Computed values

According to transition-state theory on rev-vdW-DF2//r2SCAN+rVV10, the reaction Ru(cymene)(chd·H)* + H2 → RuH(cymene)* + chd·H2 on amorphous HfO2 with 6.7 OH/nm² after O-H* + Ru(cymene)(chd) → O-Ru(cymene)(chd·H)* (1.19 nm² cell, gas at 10 Pa) (remark: not checked against measurements; a lower path may exist; an unconfirmed saddle; one patch of a glass that a learned potential made; with estimated vibrations) has a log10 of the net rate per site in s⁻¹, ignoring competing reactions (150 °C) of -11.4, a log10 of the net rate per site in s⁻¹, ignoring competing reactions (250 °C) of -8.7, a log10 of the net rate per site in s⁻¹, ignoring competing reactions (350 °C) of -6.8 and a log10 of the net rate per site in s⁻¹, ignoring competing reactions (450 °C) of -5.5.
According to transition-state theory on r2SCAN+rVV10, the reaction O-H* + Ru(acac)3 → O-Ru(acac)2* + Hacac (Ru(acac)3 = tris(acetylacetonato)ruthenium) at a full inhibitor layer of (dimethylamino)trimethylsilane (bound by SiMe3(NMe2) + H* → SiC3H9* + C2H7N; 2.8 per nm²), less one molecule per cell, on amorphous SiO2 with 4.1 OH per nm² (1.45 nm² cell, gas at 10 Pa) (remark: not checked against measurements; crowded by its periodic images; from a constrained structure, not a true saddle; one patch of a glass that a learned potential made; the slab has a lower form; the top may be a constrained point on the way into the layer; with estimated vibrations) has a log10 of the net rate per site in s⁻¹, ignoring competing reactions (150 °C) of -14.9, a log10 of the net rate per site in s⁻¹, ignoring competing reactions (250 °C) of -13.0 and a log10 of the net rate per site in s⁻¹, ignoring competing reactions (350 °C) of -11.6.
At the transition-state theory on r2SCAN+rVV10 level, the reaction Hf(OiPr)4 → C12H27HfO4* + H* (by C-H scission; Hf(OiPr)4 = tetraisopropoxohafnium) at a full inhibitor layer of butanethiol (bound by BuSH → C4H9S* + ½ H2; 6.1 per nm²), less one molecule per cell, on pristine W(110) (1.48 nm² cell, gas at 10 Pa) (remark: not checked against measurements; assumes that the H is carried off; the reference layer relaxed to a lower form; with estimated vibrations) shows a log10 of the net rate per site in s⁻¹, ignoring competing reactions (150 °C) of -12.3, a log10 of the net rate per site in s⁻¹, ignoring competing reactions (250 °C) of -11.2 and a log10 of the net rate per site in s⁻¹, ignoring competing reactions (350 °C) of -10.4.
At the transition-state theory on r2SCAN+rVV10 level, the reaction [C4H7O2]* + MoCl5 → Cl* + [C4H7O2]MoCl4* at a full inhibitor layer of butanoic acid (bound by nPrCOOH → C4H7O2* + ½ H2; 5.6 per nm²) on clean (100)-oriented TiN surface (1.78 nm² cell, gas at 10 Pa) (remark: not checked against measurements; each molecule is taken to wait as the bound ion; from a constrained structure, not a true saddle; the adsorbed precursor is ionized, so this holds only at about one per cell; the final products' energy is unknown; with estimated vibrations) shows a log10 of the net rate per site in s⁻¹, ignoring competing reactions (250 °C) of -22.9, a log10 of the net rate per site in s⁻¹, ignoring competing reactions (400 °C) of -15.9 and a log10 of the net rate per site in s⁻¹, ignoring competing reactions (550 °C) of -13.2.